Simulation summary

According to RPBE//r2SCAN+rVV10, the reaction O-Si(NCO)3* + H2O → O-Si(NCO)2(OH)* + HNCO (co-reactant's ligand exchange; following O-H* + Si(NCO)4 → O-Si(NCO)3* + HNCO; the grafted Si is bonded to one O of the surface) on a-SiO₂ slab with a surface OH concentration of 4.1 per nm² (1.45 nm² cell) (remark: not checked against measurements; one patch of a glass that a learned potential made) has a binding energy of the reactant to the surface (negative if bound) of -0.15 eV, an overall reaction energy ΔE (isolated reactants → isolated products) of -0.44 eV, an energy of the adsorbed products relative to the separated reactants, prior to desorption of -0.65 eV and a volatile by-product desorption energy of 0.22 eV.
According to HSE06-D3(BJ)//r2SCAN+rVV10, the etch step NF3(g) → F (on 1 Al) + NF2 (on 1 O), with the surface's O-Al and O-Al formed (NF3 breaking its N-F bond) on bare α-Al2O3(0001) (1.37 nm² cell) (remark: not checked against measurements) has an adsorption energy E_ads prior to reaction, with negative values for exothermic adsorption of -0.56 eV, a reaction energy from the separated reactants to the product of -1.86 eV and an E(lowest product found) − E(separated reactants) for the same dissociation (product bonding may differ from the equation) of -2.08 eV.
According to ωB97M-V//r2SCAN+rVV10, the ligand transfer F* + SiI(CH3)3 → I* + SiF(CH3)3, which hands I to the added Al atom (originally bonded to 5 F) on α-AlF₃(011̄2) plus one AlF₃ unit (1.92 nm² cell) (remark: not checked against measurements) has an adsorption energy E_ads prior to reaction, with negative values for exothermic adsorption of -1.01 eV, a ΔE_rxn (separated reactants → adsorbed products, before desorption) of -0.73 eV and a ΔE_rxn (separated reactants → separated products, lowest-energy surface configuration found) of -0.06 eV.
At the r2SCAN+rVV10 level, the reaction H(g) + H* → H2(g) (abstraction by a radical) at a surface C atom on H-covered diamond (110) surface (1.07 nm² cell) (remark: not checked against measurements) shows an E_ads of the unreacted molecule (negative = bound) of -0.12 eV, a reaction energy ΔE, separated reactants → separated products of -0.48 eV, a ΔE_rxn from the separated reactants to the adsorbed products, prior to desorption of -0.57 eV and an energy of desorption of the gaseous product of 0.09 eV.
At the r2SCAN+rVV10 level, the ligand transfer O* + CH3COCl → O-CO(CH3)* + Cl*, which hands Cl to a top Mo atom (originally bonded to 6 O) on pristine α-MoO₃(010) (1.29 nm² cell) (remark: not checked against measurements; the slab may be too thin) shows an adsorption energy E_ads prior to reaction, with negative values for exothermic adsorption of -0.41 eV and a reaction energy from the separated reactants to the product of 0.22 eV.
According to HSE06-D3(BJ)//r2SCAN+rVV10, the reaction SiH3Cl(g) → SiH2Cl* + H* (dissociative adsorption; SiH2Cl goes to the Sn atom and H to the Ge atom) at neighbouring atoms of two dimers in one row (bare Ge and bare Sn) on clean Ge(001) 2×1 (2.56 nm² cell) (remark: not checked against measurements) has an E_ads of the unreacted molecule (negative = bound) of -0.55 eV and a reaction energy relative to the separated reactants of -1.02 eV.
According to ωB97M-V//r2SCAN+rVV10, the reaction C3H8(g) → CH(CH3)2* + H* (dissociative adsorption; CH(CH3)2 goes to the Al atom and H to the N atom) at two bonded surface atoms (bare Al and bare N) on clean AlN (101̄0) facet (1.23 nm² cell) (remark: not checked against measurements) has an E_ads of the unreacted molecule (negative = bound) of -0.64 eV and a reaction energy relative to the separated reactants of -1.67 eV.
According to HSE06-D3(BJ)//r2SCAN+rVV10, the etch step HCl(g) → Cl (on 1 Hf) + H (on 1 O), with the surface's H-O formed, and O-H parted (HCl splitting its H-Cl bond, starting over Hf and O) on monoclinic HfO₂(1̄11) slab with a hydroxylated surface, OH densities 2.3 per nm² (terminal) and 2.3 per nm² (bridging) (1.31 nm² cell) (remark: not checked against measurements) has an adsorption energy E_ads prior to reaction, with negative values for exothermic adsorption of -0.60 eV and a reaction energy from the separated reactants to the product of -1.70 eV.
At the ωB97M-V//r2SCAN+rVV10 level, the ligand transfer F* + HI → I* + HF, which hands I to a top In atom (originally bonded to 6 F) on InF3(01-12) (1.17 nm² cell) (remark: not checked against measurements) shows an adsorption energy E_ads prior to reaction, with negative values for exothermic adsorption of -0.38 eV, an overall reaction energy, separated reactants to separated products of -0.60 eV, a ΔE_rxn (separated reactants → adsorbed products, before desorption) of -1.04 eV and a ΔE_des of the gaseous product of 0.44 eV.
At the ωB97M-V//r2SCAN+rVV10 level, the reaction O-InEt2* + H2O → O-InEt(OH)* + C2H6 (co-reactant's ligand exchange; following O-H* + InEt3 → O-InEt2* + C2H6; the grafted In is bonded to one O and two OH of the surface) on (010)-oriented β-Ga₂O₃ with a hydroxylated surface, 5.8 terminal and 5.8 bridge-bonded OH per nm² (1.37 nm² cell) (remark: not checked against measurements) shows an E_ads of the unreacted molecule (negative = bound) of -0.73 eV, a reaction energy ΔE, separated reactants → separated products of -0.93 eV, a best-site reaction energy including product desorption, from separated reactants to separated products (best of the sites found) of -1.72 eV, a ΔE_rxn from the separated reactants to the adsorbed products, prior to desorption of -1.28 eV and an energy of desorption of the gaseous product of 0.34 eV.
According to HSE06-D3(BJ)//r2SCAN+rVV10 with a CCSD(T) cluster correction, the etch step H(g) → H (on the site's neighbour Si), with none of the surface's bonds parted (the first reaction of H• near the Ge-Si back bond of (*Si)GeH2(OH)) on Si(111), with one H on each top Si atom (1.15 nm² cell) (remark: not checked against measurements) has an adsorption energy ΔE_ads of the unreacted species (more negative = more strongly bound) of -0.02 eV and a reaction energy from separated reactants to product of -0.39 eV.
At the RPBE//r2SCAN+rVV10 level, the reaction PH2C(CH3)3(g) → PHC(CH3)3* + H* (dissociative adsorption; PHC(CH3)3 goes to the Ga atom and H to the As atom) at the two atoms of one dimer (bare Ga and bare As) on clean GaAs(001)-c(4×4)α surface (the dimer is the middle one of its block, 1.28 nm² cell) (remark: not checked against measurements) shows an E_ads of the unreacted molecule (negative = bound) of -0.32 eV and a reaction energy relative to the separated reactants of 0.28 eV.
At the HSE06-D3(BJ)//r2SCAN+rVV10 level, the etch step (*GeCl)(*Si)2SiCl + H(g) → Si-H-Si, with the radical bridging the two atoms whose bond has parted (H• breaking the Si-Si back bond) on 2×1-reconstructed Si₀.₅Ge₀.₅(100) surface, one Cl per dimer atom (at a site where one Si atom starts bonded to Cl at 2.05, Si at 2.35, Si at 2.36, Ge at 2.47 Å, 1.22 nm² cell) (remark: not checked against measurements; one random arrangement of the alloy) shows an adsorption energy E_ads prior to reaction, with negative values for exothermic adsorption of -0.02 eV.
At the HSE06-D3(BJ)//r2SCAN+rVV10 level, the reaction Ge-H* + Ti(OiPr)4 → Ge-Ti(OiPr)3* + iPrOH (ligand exchange on a hydrogen-ended surface) on Ge(100)-(2×1), with one H on each dimer atom (1.28 nm² cell) (remark: not checked against measurements) shows an E_ads of the unreacted molecule (negative = bound) of -1.00 eV, a reaction energy ΔE, separated reactants → separated products of -0.19 eV, a ΔE_rxn from the separated reactants to the adsorbed products, prior to desorption of -0.63 eV and an energy of desorption of the gaseous product of 0.44 eV.
At the RPBE//r2SCAN+rVV10 level, the reaction WCl5 → WCl4* + Cl* (dissociative adsorption) on Co(0001) clean surface (0.84 nm² cell) (remark: not checked against measurements; its electronic state is in doubt) shows an E_ads of the unreacted molecule (negative = bound) of -1.58 eV, a reaction energy relative to the separated reactants of -1.63 eV and an E_rxn at the most stable site found (product vs. separated reactants) of -2.02 eV.
At the rev-vdW-DF2//r2SCAN+rVV10 level, the etch step *Mo + *NH2 + HF(g) → *Mo-F + NH3(g) (HF turning NH2 into NH3; once the site has reacted with 2 HF) on pristine β-Mo₂N(001) (1.44 nm² cell) (remark: not checked against measurements; its electronic state is in doubt; r2SCAN+rVV10's magnetism here may be an artefact; the surface is metastable, as it has a lower form) shows an adsorption energy E_ads prior to reaction, with negative values for exothermic adsorption of -0.78 eV, an overall reaction energy, separated reactants to separated products of 0.41 eV, an energy of the separated products relative to the separated reactants, at the most favourable site found of 0.08 eV and a ΔE_rxn (separated reactants → adsorbed products, before desorption) of -1.38 eV.